compound & space group & case & method & remark & result \\
\hline
RhCl₂ on the Al/Rh-terminated (110) surface of RhAl at an initial I coverage of 4.9 atoms nm⁻² & - & A = 1.01 nm² & rev-vdW-DF2 & - & net Bader charge of the adsorbate -1.15 e; adsorption-induced work function change 0.08 eV; highest harmonic wavenumber of the adsorbate 303 1/cm \\
regular aluminum–oxygen bond near the interface of Al₂O₃ on As-terminated GaAs(001) & - & 2.7 Å into the amorphous Al2O3 from interface 1, the upper As-terminated (001) face of GaAs against Al2O3, total charge 0, reaction: Al-O + H2 → Al-H + H-O & HSE06 & one path at one site in one model; the bonds that change differ from those named; not checked against measurements & energy change from the isolated neutral site and gaseous H₂ to the initial state 0.36 eV; apparent activation energy relative to the separated neutral site and gas-phase H₂ 1.29 eV; formation energy of the final state from the neutral site and gas-phase H₂ 0.54 eV \\
H interstitial near the Si(110) interface with SiO₂ & - & 0.3 Å into Si, measured from interface 1, 1 Si bonds (q = +1), 1 Si bonds (q = -1) & r2SCAN & one site in one model; shallow levels aren't counted & equilibrium charge state at EF = E_VBM of Si 1 e; stable charge state at the Si CBM -1 e \\
dissociation of adsorbed HCOOH into adsorbed HCOO and H on I-precovered Mo(321) (5.4 I atoms per nm²) & - & A = 1.11 nm² & harmonic transition-state theory on RPBE//rev-vdW-DF2 & the layer rearranges into a higher form than its reference, and a lower one may exist & log10(k_rev/s⁻¹) at 300 °C, per site at unit coverages 0.7 \\
non-crystalline In–Ga–Zn oxide with [In]:[Ga]:[Zn] = 1:1:2 & - & O atom (neighbours Ga at 1.82 Å (which has 4 O), Zn at 1.95 Å (4 O), In at 2.11 Å (5 O)), pristine structure from quench run 5, 1 eV line broadening, absolute energy scale set by the measured peak of ZnO & r2SCAN with half a core hole & such values missed their lab check; a learned potential made the glass & O K-edge XANES onset energy at σ = 0.25 Mb 531.80 eV; O K-edge absorption centroid position in the 528–548 eV window 538.92 eV; E_peak (O K-edge XAS, peak 1 of 2) 537.0 eV; energy of the 2nd of 2 maxima in the oxygen K-edge X-ray absorption spectrum 544.9 eV \\
hydroxylated α-Al₂O₃(0001) surface with 5.1 nm⁻² terminal and 5.1 nm⁻² bridging OH & - & reaction O-H* + Si2Cl6 → O-Si(SiCl3)Cl2* + HCl (first ligand exchange; SiCl3 = trichlorosilyl), simulation cell of area 1.37 nm² & r2SCAN+rVV10 & - & ΔZPE (adsorbed reactants → transition state) 0.00 eV; zero-point energy correction to the transition-state energy relative to the separated reactants 0.02 eV; ZPE correction to E_ads (before reaction) 0.02 eV; zero-point contribution to the reaction energy, with reactants and products each at infinite separation -0.09 eV \\
clean Ru(0001) & - & surface Ru atom (bonded to 9 Ru, and to C of the adsorbate; 0.1 Å above the adsorbate-free surface's top heavy atom) beside intact adsorbed Co(CO)3(NO), adsorbed at an areal density of 0.99/nm² & PBEsol ΔSCF on r2SCAN+rVV10 geometries & its lab check passed, but had no case like this; partly dissociated, with a bond stretched by over 18% & Ru 3d5/2 core-level binding energy (CLBE, Fermi-level reference, aligned to one measured peak) 279.75 eV; Ru 3d5/2 relative binding energy (substrate line set to zero) -0.24 eV \\
isolated K adatom on an unsupported GaSe monolayer & - & - & dielectric-dependent range-separated hybrid r2SCAN & such values missed their lab check & (1+/1−) transition level above the valence band 2.94 eV; (1+/1−) transition level below the conduction band 0.80 eV; (+1/-1) charge transition level relative to the vacuum level -3.85 eV \\
one additional N atom incorporated in an amorphous Al₆₀Ti₄₀ matrix & - & mean of all supercells, at the rate-limiting saddle of the lowest-barrier percolating path & r2SCAN & a learned potential made the glass & minimum N–host separation 1.86 Å; N coordination number 4.7 \\
interstitial O near the interface of amorphous SiO2 on amorphous InGaZnO4 & - & 1.8 Å into the amorphous InGaZnO4 from interface 1, bonded to 1 In + 1 Si + 1 Zn at charge +2, bonded to 1 In + 1 Si + 1 Zn at charge -2 & TASK & one site in one model; includes a wider rearrangement of the stack; the defect moves or rebonds away from this site; not converged with the cell's size; its depth differs with its charge; the same calculation in HSE06 missed its lab check & trap energy ET − EV for the 0/-2 transition, with respect to the a-InGaZnO₄ valence band 0.93 eV \\
Ga-Zn-O in the amorphous phase (Ga:Zn at. ratio 1:5) & - & Ga atom (neighbours O at 1.83, 1.84, 1.85 and 1.90 Å; nearest metal Zn at 2.73 Å; 3.41 Å from the defect) at interstitial H (charge +1; as a hydroxyl; nearest metals Zn at 2.5 Å, Zn at 2.5 Å, Zn at 2.6 Å, Zn at 2.8 Å and Zn at 2.9 Å) & HSE06 ΔSCF on r2SCAN geometries & not checked against measurements; a learned potential made the glass; includes a lasting rearrangement of the glass; without the cell's charged background, about 0.2 eV higher per unit of positive charge & Ga 2p core-level shift (CLS) from the mean Ga binding energy in the pristine film 0.57 eV \\
amorphous In-Ga-Zn oxide (In:Ga:Zn = 3:2:1) & - & mean spectrum of 8 random O atoms, defect-free, quenched sample 3, 1 eV broadening, energy scale calibrated to ZnO's measured peak & r2SCAN with a full core hole & such values missed their lab check; a learned potential made the glass & O K-edge XANES onset energy at σ = 0.25 Mb 532.02 eV; O K-edge absorption centroid position in the 528–548 eV window 538.55 eV; O K-edge absorption peak energy (single peak) 534.0 eV \\
adsorbate-free monoclinic WO₃(001) surface & - & ordered monolayer of the carboxylic acid C7H5F9O2 (R-COOH → RCOO* + H*, R = 1H,1H,2H,2H-perfluorohexyl, H* on a surface anion), 2-molecule cell, 3.69 molecules/nm² & rev-vdW-DF2 & not checked against measurements; protons moved, so the layer isn't quite the equation's product & reaction energy per molecule relative to the uncoated surface and gas-phase molecules (negative = favorable) -1.76 eV; monolayer formation energy per unit area from the uncoated surface and the gas (negative if favourable) -6.5 eV/nm² \\
extra Sr atom in organosilicate glass (SiCOH) with one methyl group to three Si & - & +2 charge state, Fermi level at the middle of the gap, averaged over supercells using the most stable site in each & HSE06 on r2SCAN geometries & not checked against measurements; the glass is a bond-switching model & E_sol (ref. free Sr atom) -3.48 eV \\
ordered Mg₀.₂₅Zn₀.₇₅Se & P4̄3m & Ru_Mg, atomically ordered alloy & HSE06 & - & zero-phonon line for hole capture in charge state -1 1.98 eV; dFC (hole capture, initial charge state -1) 0.21 eV; ⟨ħω⟩ (h⁺ capture, initial q = -1) 23 meV; lower limit on the Huang–Rhys factor for hole capture by a center of charge -1 9.0; classical hole capture barrier (q = -1) 3.75 eV; luminescence band maximum for radiative capture of a hole by the defect with charge -1 1.77 eV \\
zero-bias MIM junction of FE HfO₂(001) (Pca2_1) with Mo(110) on both sides & - & 8 cation planes thick, bcc Mo strained to fit the film, abrupt single-domain model, polarization counted from cubic fluorite, with 1/2 H added for each outermost cation at its top interface, polarized toward the top interface & PBEsol on r2SCAN+rVV10 geometries & not checked against measurements & out-of-plane E-field in the film (negative if depolarizing) 1.8 MV/cm \\